Computed values

| Crystal | Case | Method | Remark | Result |
|---|---|---|---|---|
| Ir (fcc) Σ=3 asymmetric tilt boundary, GB planes (55-1)/(117), rotation axis [1-10] | - | RPBE | not checked against measurements | work of separation, W_sep 4.11 J/m2 |
| Si(100)-(2×1) surface with every surface dimer terminated by one F per atom | etch step (*Ge)SiF3 + HF(g) → *GeH + SiF4(g) (HF breaking the last Si-Ge back bond; once the site has reacted with 2 F2; Ge in place of two of the site's Si neighbours), 1.18 nm² surface cell | RPBE//r2SCAN+rVV10 | r2SCAN+rVV10 missed its lab check on barriers; a barrierless path may exist; a higher saddle may lie on the way; a lower path may exist; other bonds change too; the saddle covers only a later part of the step; the saddle covers only part of the step | reverse barrier height referenced to the adsorbed products 2.15 eV |
| rock salt-type GaN:Zn,Ta (16.7% Zn, 8.33% Ta, relative to all cations) | fully relaxed Ga36Zn8Ta4N48 supercell, one special quasi-random structure | r2SCAN+rVV10 | this method missed its lab check | energy relative to the wurtzite phase 678.1 meV per formula unit |
| Cl on O's site in amorphous In-Ga-Zn oxide (In:Ga:Zn = 1:2:1) | at an O site originally bonded to Ga at 1.84 Å, Ga at 1.87 Å, Zn at 2.33 Å, Fermi level at the conduction band minimum, against ½Cl2 and ½O2 | HSE06 (relaxed in HSE06) | a learned potential made the glass; not checked against measurements; one site in one model | formation energy of the defect in the +1 charge state 1.19 eV; formation energy of the defect in the -1 charge state 2.81 eV |